Computed values

* Si in place of Hf at the 180° domain wall on (100) in polar orthorhombic (Pca21) Hf0.5Zr0.5O2, with the tetragonal pattern kept and the polar layers in register, cations ordered in planes that alternate along c, charge 0, defect at (0, 0, 0) of the non-polar parent's cell, one defect per 51 Å² of wall: HSE06 on r2SCAN+rVV10 geometries (remark: not checked against measurements; the defect partly reverses its neighbours) absolute energy difference between the two domains 0.008 eV
* protonic defect bonded to O at the (100) 180° domain wall of ferroelectric orthorhombic HfO2 (space group Pca2₁), DW type: tetragonal pattern conserved with no polar-layer offset, charge: +1, defect position in nonpolar parent cell: (0.25, 0.75, 0.25), site: 3-fold O, DW area per defect: 51 Å²: PBEsol on r2SCAN+rVV10 geometries (remark: not checked against measurements; uncorrected for its images' field, which can attract the wall) absolute energy difference between the two domains 0.005 eV